First-principles data

formula & space group & method & remark & energy of mixing ΔE$_{mix}$ (reference states: RhCo$_{5}$Ni and IrCo$_{5}$Ni, both in space group R3m) [meV per atom] \\
\hline
IrRhCo$_{10}$Ni$_{2}$ & No. 6 & SOGGA & doubtful: it includes the strain energy of another functional's geometry & -1.683 \\